First-principles data

Cl6CsInNb (space group #15) / DFT-HSE06 / calculated direct band gap 1.58 eV